Simulation summary

r2SCAN-D4//ωB97X-D3(BJ) run on gas-phase dissociative electron attachment e⁻ + GaMe2(SMe) → GaMe(SMe)⁻ + CH3 (remark: not checked against measurements) finished: thermodynamic threshold energy at 0 K = 1.42 eV
ωB97M-V//ωB97X-D3(BJ) run on the gas-phase dissociative electron attachment e⁻ + RhCp(NMe3) → Rh(NMe3)⁻ + Cp (remark: not checked against measurements) finished: thermodynamic threshold energy at 0 K = 3.37 eV